Simulation summary

* amorphous mixed oxide of indium, gallium and zinc in the atomic proportions 1:1:4, Zn atom (neighbours O at 1.92, 2.02 and 2.14 Å; H at 1.60 Å; nearest metal Zn at 2.99 Å; 1.6 Å from the defect) at an O vacancy holding one H (charge 0; as H on metal; the missing O was bonded to 1 Ga and 2 Zn; nearest metals Zn at 1.7 Å, Ga at 1.8 Å, Zn at 2.1 Å, Zn at 3.1 Å and Zn at 3.2 Å): LAK on r2SCAN geometries (remark: not checked against measurements; a learned potential made the glass; it may ionize in a larger cell; the isotropic part lacks core polarization; this form is never the stable one in HSE06) ⁶⁷Zn isotropic hyperfine parameter A_iso 39.8 MHz, smallest-magnitude principal component of the zinc-67 hyperfine interaction 35.8 MHz, principal ⁶⁷Zn HFCC (middle in magnitude) 37.3 MHz, ⁶⁷Zn hyperfine tensor eigenvalue of greatest magnitude 46.4 MHz
* amorphous Ga-Zn oxide (Ga:Zn = 1:2), Zn atom (neighbours O at 1.93, 2.00, 2.06 and 2.11 Å; nearest metal Zn at 2.70 Å; 3.72 Å from the defect) at an O vacancy holding one H (charge 0; as H on metal; the missing O was bonded to 1 Ga and 3 Zn; nearest metals Ga at 2.0 Å, Zn at 2.0 Å, Zn at 2.5 Å, Zn at 2.5 Å and Zn at 2.8 Å): r2SCAN meta-GGA (remark: not checked against measurements; a learned potential made the glass; the isotropic part lacks core polarization; this form is never the stable one in HSE06) ⁶⁷Zn isotropic hyperfine parameter A_iso 11.9 MHz, smallest-magnitude principal component of the zinc-67 hyperfine interaction 10.6 MHz, principal ⁶⁷Zn HFCC (middle in magnitude) 11.1 MHz, ⁶⁷Zn hyperfine tensor eigenvalue of greatest magnitude 13.9 MHz
* amorphous mixed oxide of indium, gallium and zinc in the atomic proportions 4:2:3, Zn atom (neighbours O at 1.91, 1.97, 1.99 and 2.00 Å; nearest metal Ga at 2.97 Å; 3.87 Å from the defect) at an O vacancy holding one H (charge 0; as H on metal; the missing O was bonded to 1 In, 1 Ga and 1 Zn; nearest metals Ga at 2.1 Å, Zn at 2.2 Å, In at 2.5 Å, Zn at 3.0 Å and Zn at 3.5 Å): HSE06 on r2SCAN geometries (remark: not checked against measurements; a learned potential made the glass; it may ionize in a larger cell; the isotropic part lacks core polarization; this form is never the stable one in HSE06) ⁶⁷Zn isotropic hyperfine parameter A_iso 14.3 MHz, smallest-magnitude principal component of the zinc-67 hyperfine interaction 13.3 MHz, principal ⁶⁷Zn HFCC (middle in magnitude) 13.6 MHz, ⁶⁷Zn hyperfine tensor eigenvalue of greatest magnitude 16.0 MHz
* low-density non-crystalline InGaZnO4 (mass density 5.24 g/cm³), Zn atom (neighbours O at 1.96, 2.00, 2.01 and 2.06 Å; nearest metal In at 3.00 Å; 5.05 Å from the defect) at an O vacancy holding one H (charge 0; as H on metal; the missing O was bonded to 2 In and 1 Ga; nearest metals Ga at 1.9 Å, In at 2.3 Å, In at 2.4 Å, In at 2.9 Å and Ga at 3.2 Å): r2SCAN meta-GGA (remark: not checked against measurements; a learned potential made the glass; the isotropic part lacks core polarization; this form is never the stable one in HSE06) ⁶⁷Zn isotropic hyperfine parameter A_iso 30.8 MHz, smallest-magnitude principal component of the zinc-67 hyperfine interaction 29.6 MHz, principal ⁶⁷Zn HFCC (middle in magnitude) 29.9 MHz, ⁶⁷Zn hyperfine tensor eigenvalue of greatest magnitude 33.1 MHz
* amorphous In-Zn mixed oxide with a molar In-to-Zn ratio of 1:5, Zn atom (neighbours O at 1.94, 1.95 and 2.04 Å; nearest metal Zn at 2.76 Å; 1.85 Å from the defect) with the most spin in its sphere at an O vacancy with one H 2.0 Å away (charge 0; as H on metal; the missing O was bonded to 4 Zn; the metals nearest to the vacant site are Zn at 1.9 Å, Zn at 1.9 Å, Zn at 2.3 Å, Zn at 2.4 Å and Zn at 3.4 Å): r2SCAN meta-GGA (remark: not checked against measurements; a learned potential made the glass; it may ionize in a larger cell; the isotropic part lacks core polarization; this form is never the stable one in HSE06) ⁶⁷Zn isotropic hyperfine parameter A_iso 235 MHz, smallest-magnitude principal component of the zinc-67 hyperfine interaction 225 MHz, principal ⁶⁷Zn HFCC (middle in magnitude) 227 MHz, ⁶⁷Zn hyperfine tensor eigenvalue of greatest magnitude 252 MHz
* amorphous In-Ga-Zn oxide (In:Ga:Zn = 1:4:1), Zn atom (neighbours O at 1.90, 1.95, 1.97 and 2.16 Å; nearest metal Ga at 2.71 Å; 4.21 Å from the defect) at an O vacancy holding one H (charge 0; as H on metal; the missing O was bonded to 3 Ga and 1 Zn; nearest metals Ga at 1.7 Å, Ga at 1.9 Å, Ga at 2.5 Å, Zn at 2.7 Å and Ga at 3.6 Å): LAK on r2SCAN geometries (remark: not checked against measurements; a learned potential made the glass; it may ionize in a larger cell; the isotropic part lacks core polarization; this form is never the stable one in HSE06) ⁶⁷Zn isotropic hyperfine parameter A_iso 6.7 MHz, smallest-magnitude principal component of the zinc-67 hyperfine interaction 2.8 MHz, principal ⁶⁷Zn HFCC (middle in magnitude) 4.7 MHz, ⁶⁷Zn hyperfine tensor eigenvalue of greatest magnitude 12.7 MHz
* amorphous In-Zn oxide (In:Zn = 1:1), Zn atom (neighbours O at 1.87 and 1.91 Å; H at 1.66 Å; nearest metal Zn at 2.78 Å; 1.66 Å from the defect) at an O vacancy holding one H (charge 0; as H on metal; the missing O was bonded to 1 In and 2 Zn; nearest metals Zn at 1.8 Å, Zn at 1.9 Å, In at 2.7 Å, Zn at 3.2 Å and Zn at 3.7 Å): LAK on r2SCAN geometries (remark: not checked against measurements; a learned potential made the glass; the isotropic part lacks core polarization; this form is never the stable one in HSE06) ⁶⁷Zn isotropic hyperfine parameter A_iso -12.2 MHz, smallest-magnitude principal component of the zinc-67 hyperfine interaction -4.4 MHz, principal ⁶⁷Zn HFCC (middle in magnitude) -15.0 MHz, ⁶⁷Zn hyperfine tensor eigenvalue of greatest magnitude -17.2 MHz